{"compound": "interstitial H in amorphous InGaZnO4 of low density (5.24 g/cm³)", "system": "168-atom sample no. 5", "method": "HSE06 + transition-state theory with r²SCAN prefactors", "remark": "a learned potential made the glass; the activation energy is too high, to judge by measurements", "activation energy of the defect's diffusivity (charge +1, 100 to 400 °C) [eV]": 1.01, "log10 of the diffusivity's Arrhenius prefactor in cm²/s (charge +1, 100 to 400 °C)": -2.1}